## a-SiO₂ with an areal Si-CH₃ density of 4.1 per nm², one impact of a neutral 15 eV Ar atom, incidence angle 0° from the normal, aiming point displaced 0.1 Å from the centre of the widest gap between the outermost atoms, closest approach of the incident line 1.83 Å to O 1.7 Å down and 1.53 Å to O 2.5 Å down from the top, substrate temperature 0 K, at the moment of largest force on the projectile
r2SCAN molecular dynamics results
remark: one trajectory, not a mean; a learned potential made the glass
instantaneous force on the projectile: 13.6 eV/Å
distance r from the incident particle to the nearest Si atom: 1.92 Å
projectile depth below the topmost host atom (negative if above): 2.16 Å

## Si(100)-(2×1) surface with all dimers doubly occupied by F (one per dimer atom), one impact of a neutral 25 eV Kr atom, normal-incidence trajectory, lateral offset 1.31 Å from Si (2.5 Å below top) and 0.63 Å from Si (3.9 Å below top), T = 0 K, evaluated when the force on the projectile is greatest
r2SCAN molecular dynamics results
remark: one trajectory, not a mean
instantaneous force on the projectile: 12.2 eV/Å
distance r from the incident particle to the nearest Si atom: 2.03 Å
projectile depth below the topmost host atom (negative if above): 1.13 Å
E_kin of the projectile: 12.25 eV